the gas-phase dissociative ionization e⁻ + YCl3(OH2) → YCl2(OH2)⁺ + Cl + 2 e⁻ by B2GP-PLYP-D3(BJ)//ωB97X-D3(BJ) (remark: not checked against measurements) -> 0 K thermochemical threshold energy 11.28 eV
the gas-phase dissociative ionization e⁻ + AlCl2(NCO) → AlCl2⁺ + NCO + 2 e⁻ by ωB97M-V//ωB97X-D3(BJ) (remark: not checked against measurements) -> 0 K thermochemical threshold energy 12.94 eV
Mo(NMe2)4 adsorbed on Si(100)-(2×1), with one Cl on each dimer atom, non-dissociative adsorption, θ = 0.85 nm⁻² by rev-vdW-DF2//r2SCAN+rVV10 (remark: not checked against measurements; its spin isn't that in which it was relaxed; the gap nearly closes, so it's sensitive to the cell and method) -> adsorption energy (negative if bound) -1.02 eV
single Ru adatom on a pseudomorphic Rh bilayer on Ru(0001) by RPBE (remark: not checked against measurements; functionals disagree on its spin; the added element's arrangement is assumed) -> surface migration energy by the hopping mechanism, easiest direction 0.319 eV
amorphous oxide with a metal composition of In:Ga:Zn = 10:1:1, O atom (bonded to 3 In and 1 Zn; 3.70 Å from the defect) at interstitial H (charge +1; as a hydroxyl; nearest metals In at 2.5 Å, In at 2.7 Å, Zn at 2.7 Å, In at 2.9 Å and In at 3.1 Å) by HSE06 on r2SCAN geometries (remark: such values missed their lab check; a learned potential made the glass; the sign means little, as η is near 1) -> NQCC C_Q for ¹⁷O 0.65 MHz
zincblende Ge0.5Si0.5, Br(Ge), best-case growth conditions for incorporation, μ_Br = -1.15 eV and μ_Ge = 0 eV with the elemental standard states as zero by r2SCAN with HSE06 band edges (remark: the defect may not keep this charge in a larger cell; not checked against measurements) -> charge-state +3 formation energy (E_F at the VB maximum) 4.29 eV
ligand-exchange equilibrium [MoO2(O2)(H2O)2] + H2O2 ⇌ [MoO(O2)2(H2O)2] + H2O in water, ligand, in any protonation state: peroxide by ωB97M-V/SMD//B3LYP-D4 with 12 explicit outer waters (remark: not checked against measurements, and ωB97M-V/SMD's mean absolute error on binding constants is 1.8 log units) -> log K value for the reaction at 25 °C 5.6, standard molar Gibbs energy of reaction at 25 °C -32.2 kJ mol⁻¹
reaction Ir(CH2CHCHCH2)(Cp)* → Ir(CH2CHCHCH2)* + (Cp)* on Ir(211) by optB88-vdW//rev-vdW-DF2 (remark: this method puts whole depositions too far uphill) -> reaction energy at infinite separation of the adsorbed species -1.84 eV
V_O near the interface of an amorphous Al2O3 layer on bixbyite In2O3(001), 7.2 Å into the bixbyite In2O3 from interface 2, total charge 0, reaction: the O vacancy + H2 → 2 H on its cations by r2SCAN+rVV10 (remark: one path at one site in one model; an end point may not be fully relaxed; not checked against measurements) -> energy of the transition state with respect to the neutral site plus free H2 1.56 eV, final-state energy relative to the isolated neutral site and gas-phase H2 0.29 eV
4H-SiC in P6_3mc, Al(Si)-H(i) associate, 4H polytype, charge -1, spin 1/2, on the quasi-cubic site of Si, about Cs symmetry, nucleus: Si with 4 C at 1.89 to 1.91 Å and 1 H at 2.02 Å, 2.02 Å from the atom with the most spin by hybrid DFT (HSE06) (remark: this charge is never the stable one; the isotropic part lacks core polarization) -> isotropic ²⁹Si hyperfine parameter A_iso -28.9 MHz, ²⁹Si anisotropic HFCC A_aniso (A∥ = A_iso + 2A_aniso) 0.44 MHz
aqueous-phase oxidation by H2O2 of the Si-H bond in silicon modeled as a Si(SiH3)2F-H cluster, stepwise oxidative pathway, 1 M etchant, 3 added explicit waters by r2SCAN-D4/SMD//B3LYP-D4 (remark: this method missed its lab check; the change with temperature is unreliable) -> log10 of the reaction rate per bond in 1/s from the Eyring equation at 80 °C with 1 M etchant 2.2
monoclinic HfO2, C(O), 3-fold O site, q = +4, relaxed to an off-site C_i–V_O-like geometry, no phonon–carrier scattering, defect density 1e20 cm⁻³, BTE-RTA at 300 K by PBEsol (partly with r2SCAN force constants) + T-matrix and Boltzmann transport (remark: the same calculation in r2SCAN missed its lab check on dopants that give free carriers; the defect's scattering is probably a little low; the host's anharmonic force constants fit less well than usual) -> frequency at which the cumulative κ_L reaches 50% of its total 2.0 THz, MFP at the 50% point of the phonon thermal conductivity accumulation function 31 nm
TiO2 (brookite, 8 f.u.) with Gd-for-Ti substitution (×2) and O vacancy (×1), minimum-energy configuration among those examined, at zero applied stress by DFT-PBEsol (remark: the same calculation in r2SCAN+rVV10 missed its lab check; the brookite cell is partly reconstructed; these methods wrongly put other TiO2 phases below rutile; the brookite cell's phonons weren't tested) -> E − E_rutile -171.4 meV per formula unit
*Ti(NH3)I4 → *Ti(NH3)I3 + *I on the N/Ti-terminated TiN(100) facet by rev-vdW-DF2 (remark: this method puts whole depositions too far uphill) -> reaction energy at infinite separation of the adsorbed species 0.21 eV
scandium-doped wurtzite GaN (16.7% of cation sites) with dopants filling consecutive basal planes in turn, relaxed lattice, Ga40Sc8N48 simulation cell by DFT (LDA) (remark: the same calculation in r2SCAN+rVV10 missed its lab check) -> high-frequency dielectric constant perpendicular to the c axis 5.99, electronic contribution-only relative permittivity ε_∞,33, 3 ∥ c 6.05
gaseous B(CH2Ph)Cl, name: (benzyl)chloroboron by ωB97M-V//ωB97X-D3(BJ) (remark: not checked against measurements) -> EA (adiabatic) 0.88 eV
dissociative electron ionisation of an isolated C2HF5 molecule into C2F5⁺, atomic hydrogen and 2 outgoing electrons, parent molecule: pentafluoroethane by r2SCAN-D4//ωB97X-D3(BJ) -> 0 K thermochemical threshold energy 13.43 eV
the reaction NHNH* → NHN* + H* on Mo(111) by harmonic transition-state theory on RPBE//rev-vdW-DF2 -> 200 °C forward rate constant, log10(k/s⁻¹) 5.5, 300 °C forward rate constant, log10(k/s⁻¹) 6.8, 400 °C forward rate constant, log10(k/s⁻¹) 7.8, common logarithm of the rate constant of the back reaction in s⁻¹ per site, at 300 °C and unit coverages 3.4, log10 of the reactive sticking probability at 300 °C 0.0
NaCl-type AlN with Sc substituting 41.7% of the cations, zero stress, one Al28Sc20N48 special quasirandom structure (SQS) by HSE06 on r2SCAN+rVV10 geometries (remark: the same calculation in r2SCAN+rVV10 missed its lab check) -> relative energy with respect to the wurtzite phase 52.1 meV per formula unit
reaction AlH2(acac)* → AlH(acac)* + H* on θ-CuAl2(001), acac: acetylacetonate by non-spin-polarized r2SCAN+rVV10//rev-vdW-DF2 in VASP (remark: the same calculation in rev-vdW-DF2 missed its lab check; these minima needn't be the lowest) -> E_a,fwd (from the adjacent pre-TS minimum) 0.537 eV, reverse barrier from the local minimum just after the transition state 0.060 eV
TiSi2 in Fddd, random substitution of silicon by boron, 11.9 defects per 100 lattice sites, i.e. 18% of the Si sublattice by DFT-PBEsol -> typical nearest-neighbor distance d(B–B) 2.71 Å, typical distance d(B–Ti) to the closest Ti atom 2.40 Å, typical distance d(B–Si) to the closest Si atom 2.17 Å, typical nearest-neighbor distance d(Ti–Ti) 3.03 Å, typical distance d(Ti–Si) to the closest Si atom 2.48 Å, typical nearest-neighbor distance d(Si–Si) 2.49 Å
InGaZnO4 in P2/m, Au(Ga), ordered cation arrangement, net magnetization 0 μB (q = 0), 1 μB (q = -1) by HISS (remark: such values missed their lab check) -> energy released on relaxing charge state 0 from the equilibrium geometry of charge state -1 to its own 1.33 eV, mean number of phonons emitted (Huang–Rhys factor) on relaxing in charge state 0 from the charge -1 geometry 49, 1D effective phonon energy ħΩ, charge 0, 0/-1 CCD 23 meV, energy released on relaxing charge state -1 from the equilibrium geometry of charge state 0 to its own 1.55 eV, mean number of phonons emitted (Huang–Rhys factor) on relaxing in charge state -1 from the charge 0 geometry 65, 1D effective phonon energy ħΩ, charge -1, 0/-1 CCD 21 meV
amorphous hydrogenated silicon carbonitride (a-SiCN:H) containing 39 at.% hydrogen (Si36N22C28H54 model), reaction Si-H + H2O → Si-OH + H2 of one molecule with one Si-H bond, at one 1.5 Å bond picked for a low transition state, with the attacked Si bonded to 1 H, 1 N and 2 C, and the leaving H to 1 Si, with the molecule beside it, before it reacts by r2SCAN+rVV10 (remark: the glass is a bond-switching model) -> Si–H distance (attacked atom to leaving atom) 1.50 Å, distance of the molecule's oxygen atom from the attacked silicon atom 4.11 Å, interatomic distance between the reacting molecule's O and the migrating H 0.97 Å, distance of the transferred hydrogen atom from the leaving hydrogen atom 3.17 Å
Al2SiO5 in non-crystalline form, reaction Si-O + H2O → Si-OH + H-O of one molecule with one Si-O bond, at one 1.66 Å bond picked as typical, with the attacked Si bonded to 4 O, and the leaving O to 1 Si and 2 Al at angles of 106° and 116° to the bond, in the product by r2SCAN+rVV10 (remark: a learned potential made the glass; other bonds change too; the attacked bond doesn't fully break) -> Si–O distance (attacked atom to leaving atom) 1.72 Å, distance of the molecule's oxygen atom from the attacked silicon atom 1.83 Å, interatomic distance between the reacting molecule's O and the migrating H 2.36 Å, distance between the leaving-group oxygen and the transferring hydrogen 0.99 Å
second intermediate in the aqueous cleavage of the Si-O bond of Si(OSiH3)2(OCH3)-OSiH3 (a cluster model of SiO2) by acid hydrolysis with H3O⁺, 3 further explicit waters, etchant at 1 mol/L, associative path; at this point: adduct by B3LYP-D4/C-PCM -> interatomic distance r(Si-O) for the bond to the departing group 1.941 Å
N_O in amorphous In-Ga-Zn-O (In:Ga:Zn = 2:1:1), E_F at the CBM, chemical potentials referenced to ½N2 and ½O2 by hybrid DFT (HSE06) (remark: a learned potential made the glass; not checked against measurements, and a related check on crystals missed; a single hole may be bound too weakly) -> std. dev. of formation energy over sites, q = 0 0.22 eV
the gas-phase reaction ZrCl3(NH2) → ZrCl2(NH2) + Cl by a collision-limit estimate on ωB97M(2)//PBE0-D3(BJ) (remark: not checked against measurements) -> maximum possible log10 k∞ at 200 °C, k∞ in s⁻¹ -36.7, maximum possible log10 k∞ at 300 °C, k∞ in s⁻¹ -27.5, maximum possible log10 k∞ at 400 °C, k∞ in s⁻¹ -21.0
the reaction AlH2F* → AlH2* + F* on Al/Co-terminated CoAl(110) by rev-vdW-DF2 (remark: this method missed its lab check) -> E_TS − E_IS, with the adsorbed reactant as initial state 1.37 eV, E_TS − E(gas-phase reactant) -2.08 eV
formation of the loosely bound complex HfF3(PH3)⁻ and a free F atom by DEA to HfF4(PH3) in the gas phase by ωB97M-V//ωB97X-D3(BJ) (remark: not checked against measurements) -> 0 K thermochemical threshold energy 5.98 eV
isolated Ir adatom on single-layer WS2, non-reacted adsorption configuration by DFT-PBEsol (remark: the same calculation in r2SCAN+rVV10 missed its lab check) -> energy required to remove the adatom from the surface to vacuum as a free atom 3.74 eV
hydrogen-covered germanium (110) surface, reaction GeH4(g) + H* → GeH3* + H2(g) (exchange with a surface group; the molecule's Ge atom gives one of its own H atoms to the leaving group, and takes the surface's) at a surface Ge atom, 1.36 nm² surface cell by rev-vdW-DF2//r2SCAN+rVV10 (remark: not checked against measurements) -> adsorption energy before reaction (negative if bound) -0.14 eV, energy change on going from the separated reactants to the separated products -0.40 eV, product-complex energy relative to the separated reactants (products adsorbed, not yet desorbed) -0.45 eV, energy of desorption of the gaseous product 0.04 eV
180° domain wall on the (21-30) plane in wurtzite Al0.750Y0.250N, IDB* wall with one kink per 2.5 unit cells, moving by kink propagation, one random alloy configuration with 216 sites by r2SCAN+rVV10 -> a-axis lattice parameter (single domain) 3.274 Å, lattice parameter c of a single domain 5.160 Å